At the HSE12s level, rhombohedral MgAlInSiO6 (space group R3) shows a theoretical energy band gap of 5.81 eV.